Calculated properties

Crystal  Symmetry  Method  Remark  Hole mass (harmonic mean over directions) [m_e]
Ag2InGaO4  Pnnm  PBEsol  doubtful  1.221